Sr2Nb5O9 in No. 123 / r2SCAN / formation energy -2.79 eV per atom
TmZr2Te3 in P-62m / r2SCAN+rVV10 / formation energy -1.16 eV per atom
SrSnO3 (strontium tin oxide) in No. 63 / HSE06 / formation energy -2.21 eV per atom
LiAsSe2 in Pm / r2SCAN+rVV10 / formation energy -0.64 eV per atom
TaSe3 (tantalum triselenide) in No. 11 / optB86b-vdW / formation energy -0.65 eV per atom
Rb3Tl4Br7 in No. 65 / r2SCAN+rVV10 / formation energy -1.40 eV per atom
Cd4GeTeS5 in No. 9 / r2SCAN / formation energy -0.66 eV per atom
LuYO3 in No. 194 / r2SCAN / formation energy -3.79 eV per atom
Ca2CoH6 in No. 225 / r2SCAN / formation energy -0.58 eV per atom
Cs2BiVO4(O2) in No. 19 / r2SCAN / formation energy -1.84 eV per atom
Hf4TiSn3O16 in P2 / r2SCAN / formation energy -2.98 eV per atom
HgTe5 in P3221 / r2SCAN+rVV10 / formation energy -0.04 eV per atom
Mg2WO5 in No. 63 / r2SCAN / formation energy -2.66 eV per atom
NdAsSe in No. 11 / r2SCAN+rVV10 / formation energy -1.72 eV per atom
LaNiGa2 in Cmcm / r2SCAN / formation energy -0.65 eV per atom
LaGaN2 in No. 129 / r2SCAN / formation energy -0.96 eV per atom
Ti4Be2C5 in P-3m1 / r2SCAN / formation energy -0.78 eV per atom
CsTi6Ge6Te6 in No. 69 / r2SCAN / formation energy -0.70 eV per atom
Zr3TeSe2 in No. 189 / r2SCAN / formation energy -1.36 eV per atom
As2TeO8 in P21/c / HSE06 / formation energy -0.94 eV per atom
Sr4TiTa3O12 in No. 124 / r2SCAN / formation energy -3.24 eV per atom
CoAl(BO3)2 in R32, no spin / r2SCAN / formation energy -2.42 eV per atom
MgSnAsP in I212121 / r2SCAN+rVV10 / formation energy -0.40 eV per atom
SrOs3PtSb12 in R-3 / r2SCAN / formation energy -0.34 eV per atom
Bi4Ta6Nb12O13 in P4mm / r2SCAN / formation energy -1.56 eV per atom
Ca4SnO5 in No. 87 / r2SCAN+rVV10 / formation energy -2.79 eV per atom
In2GeSiSe2 in R3m / HSE06+D3 / formation energy -0.37 eV per atom
ScNb3O6 in No. 189 / r2SCANh / formation energy -2.95 eV per atom
CdZnI4 in No. 218 / r2SCAN / formation energy -0.70 eV per atom
ScTeSe in No. 2 / r2SCAN / formation energy -1.39 eV per atom
BaSr3In5Ga3Ge15 in No. 146 / r2SCAN / formation energy -0.29 eV per atom
ZnGeTe2 in No. 122 / r2SCANh / formation energy -0.12 eV per atom